Simulation summary

At the LC-ωPBE-D3(BJ)/SMD//B3LYP-D4 level, the aqueous cleavage of the Si-O bond of Si(OH)3-OAs(OH)2 (a cluster model of arsenic-doped oxide) by water (helped by H3PO4) (associative pathway, 3 additional explicit waters, etchant concentration 1 mol/L) (remark: this method missed its lab check; in ωB97M-V/SMD it lies below a neighboring minimum, so is no barrier from that side) shows a Gibbs energy of the first transition state relative to the separated reactants (Si-O forms, 25 °C) of 55.7 kJ/mol. According to LC-ωPBE-D3(BJ)/SMD//B3LYP-D4, the aqueous oxidation of the Si-Si bond of Si(OH)-Si across the dimer of a nine-atom cage cut from Si(100) and capped with H (a cluster model of silicon) by H2O2 (3 extra explicit H2O, [etchant] = 1 M, multistep oxidation pathway) (remark: this method missed its lab check; in ωB97M-V/SMD it lies below a neighboring minimum, so is no barrier from that side) has a Gibbs energy of the first transition state relative to the separated reactants (Si-O forms and H transfer, 25 °C) of 79.3 kJ/mol. At the r2SCAN-D4/SMD//B3LYP-D4 level, the aqueous cleavage of the Si-O bond of Si(OH)-O at a corner of the cube Si8O12, whose other corners bear H (a cluster model of SiO2) by HF (associative pathway, 3 additional explicit waters, etchant concentration 1 mol/L) (remark: this method missed its lab check; in ωB97M-V/SMD it lies below a neighboring minimum, so is no barrier from that side) shows a Gibbs energy of the first transition state relative to the separated reactants (Si-F forms, 25 °C) of 23.6 kJ/mol. According to ωB97M-V/C-PCM//B3LYP-D4, the aqueous cleavage of the Si-O bond of SiF2-O in the ring SiF2O(SiH2O) (a cluster model of strained SiO2) by water (associative route in pure H₂O, 3 explicit waters in addition to the reactants) (remark: this method missed its lab check; no saddle was found, so a constrained structure stands in for it; in ωB97M-V/SMD it lies below a neighboring minimum, so is no barrier from that side) has a Gibbs energy of the first transition state relative to the separated reactants (Si-O forms, 25 °C) of 25.9 kJ/mol. At the r2SCAN-D4/SMD//B3LYP-D4 level, the aqueous oxidation of the Ge-Si bond of GeH(OH)2-SiH3 (a cluster model of SiGe) by H2O2 (3 further explicit waters, etchant at 1 mol/L, multistep oxidation) (remark: this method missed its lab check; in ωB97M-V/SMD it lies below a neighboring minimum, so is no barrier from that side) shows a Gibbs energy of the first transition state relative to the separated reactants (Si-O forms and 2 H transfers, 25 °C) of 57.4 kJ/mol. At the LC-ωPBE-D3(BJ)/SMD//B3LYP-D4 level, the aqueous-phase reaction in which H₂O₂ oxidizes the Si-H bond of a SiH₂(GeH₃)-H cluster used to model SiGe (3 extra explicit H2O, [etchant] = 1 M, multistep oxidation pathway) (remark: this method missed its lab check; in ωB97M-V/SMD it lies below a neighboring minimum, so is no barrier from that side) shows a Gibbs energy of the first transition state relative to the separated reactants (Si-O forms and 2 H transfers, 25 °C) of 102.7 kJ/mol. At the PBE0-D3(BJ)/SMD//B3LYP-D4 level, the aqueous cleavage of the Si-Si bond of SiF2-Si on an edge of a ten-atom cage cut from silicon and capped with H, as on a (100) face (a cluster model of silicon) by HF (3 further explicit waters, etchant at 1 mol/L, associative path) (remark: this method missed its lab check; in ωB97M-V/SMD it lies below a neighboring minimum, so is no barrier from that side) shows a Gibbs energy of the first transition state relative to the separated reactants (Si-F forms and H transfer, 25 °C) of 37.5 kJ/mol. At the r2SCAN-D4/SMD//B3LYP-D4 level, the aqueous cleavage of the Si-O bond of Si(OSiH3)2(SiH3)-OSiH3 (a cluster model of silicon's native oxide) by F⁻ (associative pathway, 3 additional explicit waters, etchant concentration 1 mol/L) (remark: this method missed its lab check; in ωB97M-V/SMD it lies below a neighboring minimum, so is no barrier from that side) shows a Gibbs energy of the first transition state relative to the separated reactants (Si-F forms, 25 °C) of 34.2 kJ/mol. According to ωB97M-V/SMD//B3LYP-D4, the cleavage of the Al–N bond by aqueous Cl⁻ in the Al(OH)₂(H₂O)-NHAl(OH)₂(H₂O) cluster model of AlN (with 3 extra explicit water molecules and 1 M etchant, route where the new group first attaches to the metal) (remark: this method missed its lab check; in ωB97M-V/SMD it lies below a neighboring minimum, so is no barrier from that side; includes the metal's uptake of water; the metal may hold too few waters; forms with a further bridge, which can be much lower, were left out) has a Gibbs energy of the first transition state relative to the separated reactants (Al-Cl forms, 25 °C) of 11.4 kJ/mol. According to DLPNO-CCSD(T)/CBS//B3LYP-D4 plus ωB97M-V/SMD solvation, the cleavage of the Si-H bond in Si(OH)F₂-H by aqueous F⁻ (associative pathway, 3 additional explicit waters, etchant concentration 1 mol/L) (remark: this method missed its lab check; no saddle was found, so a constrained structure stands in for it) has a Gibbs energy of the first transition state relative to the separated reactants (Si-F forms, 25 °C) of 24.3 kJ/mol. According to PBE0-D3(BJ)/SMD//B3LYP-D4, the aqueous cleavage of the Si-O bond of SiH2(OSiH3)-OSiH3 (a cluster model of hydrogen silsesquioxane) by F⁻ (3 further explicit waters, etchant at 1 mol/L, associative path) (remark: this method missed its lab check; no saddle was found, so a constrained structure stands in for it) has a Gibbs energy of the first transition state relative to the separated reactants (Si-F forms, 25 °C) of 122.6 kJ/mol and a Gibbs energy of the second transition state relative to the separated reactants (Si-O breaks, 25 °C) of 68.0 kJ/mol. According to r2SCAN-D4/SMD//B3LYP-D4, aqueous-phase NH₃ attack on a GeH(GeH₃)₂–H cluster representing germanium with cleavage of the Ge–H bond (explicit solvation by 3 extra waters, 1 molar etchant, direct channel, not via an adduct) (remark: this method missed its lab check; no saddle was found, so a constrained structure stands in for it) has a Gibbs energy of the first transition state relative to the separated reactants (Ge-N forms and Ge-H breaks, 25 °C) of 172.4 kJ/mol. At the ωB97M-V/SMD//B3LYP-D4 level, the InCl₂(H₂O)-PH₂ + Br₂ reaction in water (In–P bond oxidation, cluster model of InP) (3 extra explicit H2O, [etchant] = 1 M, multistep oxidation pathway) (remark: this method missed its lab check; no saddle was found, so a constrained structure stands in for it; includes the metal's uptake of water; the metal may hold too few waters) shows a Gibbs energy of the first transition state relative to the separated reactants (P-Br forms and Br-Br breaks, 25 °C) of 23.5 kJ/mol. According to ωB97M-V/C-PCM//B3LYP-D4, the Si–O bond-breaking step in the wet etching of SiO₂ (modeled by the Si(OSiH₃)₂(OH)-OSiH₃ cluster) by CH3COOH(aq) (associative pathway, 3 additional explicit waters, etchant concentration 1 mol/L) (remark: this method missed its lab check; in ωB97M-V/SMD it lies below a neighboring minimum, so is no barrier from that side) has a Gibbs energy of the first transition state relative to the separated reactants (Si-O forms and 2 H transfers, 25 °C) of 83.3 kJ/mol and a Gibbs energy of the second transition state relative to the separated reactants (H transfer, 25 °C) of 77.1 kJ/mol. At the ωB97M-V/C-PCM//B3LYP-D4 level, the aqueous oxidation of the Si-Si bond of SiH(OSiH3)(SiH3)-SiH3 (a cluster model of silicon's native oxide) by H2O2 (3 further explicit waters, etchant at 1 mol/L, multistep oxidation) (remark: this method missed its lab check; in ωB97M-V/SMD it lies below a neighboring minimum, so is no barrier from that side) shows a Gibbs energy of the first transition state relative to the separated reactants (Si-O forms and 2 H transfers, 25 °C) of 81.8 kJ/mol. At the ωB97M-V/C-PCM//B3LYP-D4 level, the oxidative attack of aqueous HO₂⁻ on the Si–Ge bond of the SiHF₂–GeH₃ cluster model of SiGe (3 extra explicit H2O, [etchant] = 1 M, multistep oxidation pathway) (remark: this method missed its lab check; no saddle was found, so a constrained structure stands in for it; in ωB97M-V/SMD it lies below a neighboring minimum, so is no barrier from that side) shows a Gibbs energy of the first transition state relative to the separated reactants (Si-O forms, 25 °C) of 26.0 kJ/mol. According to PBE0-D3(BJ)/SMD//B3LYP-D4, hydrolysis of SiF₃–OSi(OH)₂F (a cluster mimicking SiO₂) at the Si–O bond promoted by H₃PO₄(aq) (associative pathway, 3 additional explicit waters, etchant concentration 1 mol/L) (remark: this method missed its lab check; no saddle was found, so a constrained structure stands in for it) has a Gibbs energy of the first transition state relative to the separated reactants (Si-O forms, 25 °C) of 30.3 kJ/mol. According to r2SCAN-D4/SMD//B3LYP-D4, the aqueous cleavage of the Si-Ge bond of SiH2F-GeH3 (a cluster model of SiGe) by OH⁻ (3 further explicit waters, etchant at 1 mol/L, associative path) (remark: this method missed its lab check; no saddle was found, so a constrained structure stands in for it; in ωB97M-V/SMD it lies below a neighboring minimum, so is no barrier from that side) has a Gibbs energy of the first transition state relative to the separated reactants (Si-O forms and H transfer, 25 °C) of 30.0 kJ/mol. At the LC-ωPBE-D3(BJ)/SMD//B3LYP-D4 level, Si–Si bond cleavage in the SiGe cluster model SiH(GeH₃)₂-SiH₃ by F⁻ in aqueous solution (associative pathway, 3 additional explicit waters, etchant concentration 1 mol/L) (remark: this method missed its lab check; the vibrations don't confirm a saddle) shows a Gibbs energy of the first transition state relative to the separated reactants (Si-F forms, 25 °C) of 69.3 kJ/mol. According to ωB97M-V/SMD//B3LYP-D4, the GaCl₂(H₂O)-PH₂ + H₂O₂ reaction in water (Ga–P bond oxidation, cluster model of GaP) (3 extra explicit H2O, [etchant] = 1 M, multistep oxidation pathway) (remark: this method missed its lab check; probably too high, as this functional overestimates saddles with a long O-O bond; includes the metal's uptake of water; the metal may hold too few waters) has a Gibbs energy of the first transition state relative to the separated reactants (P-O forms, O-O breaks and H transfer, 25 °C) of 109.0 kJ/mol. At the PBE0-D3(BJ)/SMD//B3LYP-D4 level, the aqueous cleavage of the Ge-Si bond of Ge(SiH3)2(OH)-SiH3 (a cluster model of SiGe) by F⁻ (3 further explicit waters, etchant at 1 mol/L, associative path) (remark: this method missed its lab check; no saddle was found, so a constrained structure stands in for it) shows a Gibbs energy of the first transition state relative to the separated reactants (Ge-F forms, 25 °C) of 68.6 kJ/mol. At the LC-ωPBE-D3(BJ)/SMD//B3LYP-D4 level, the wet-etch step in which aqueous OH⁻ cleaves the Ge-H bond of the Ge cluster model GeH(GeH₃)₂-H (explicit solvation by 6 extra waters, 1 molar etchant, direct channel, not via an adduct) (remark: this method missed its lab check; no saddle was found, so a constrained structure stands in for it) shows a Gibbs energy of the first transition state relative to the separated reactants (Ge-O forms and Ge-H breaks, 25 °C) of 121.3 kJ/mol. At the DLPNO-CCSD(T)/CBS//B3LYP-D4 plus ωB97M-V/SMD solvation level, the aqueous cleavage of the Si-F bond of SiF3-F by NH3 (3 further explicit waters, etchant at 1 mol/L, associative path) (remark: this method missed its lab check; no saddle was found, so a constrained structure stands in for it; in ωB97M-V/SMD it lies below a neighboring minimum, so is no barrier from that side) shows a Gibbs energy of the first transition state relative to the separated reactants (Si-O forms and 2 H transfers, 25 °C) of 32.8 kJ/mol. At the ωB97M-V/C-PCM//B3LYP-D4 level, the aqueous cleavage of the Si-O bond of SiH2(OH)-OSiH3 (a cluster model of hydrogen silsesquioxane) by acid hydrolysis with H3O⁺ (associative pathway, 3 additional explicit waters, etchant concentration 1 mol/L) (remark: this method missed its lab check; in ωB97M-V/SMD it lies below a neighboring minimum, so is no barrier from that side; probably too high, as the hydronium must stay beside the bond) shows a Gibbs energy of the first transition state relative to the separated reactants (Si-O forms and H transfer, 25 °C) of 77.6 kJ/mol and a Gibbs energy of the second transition state relative to the separated reactants (Si-O breaks and H transfer, 25 °C) of 75.6 kJ/mol.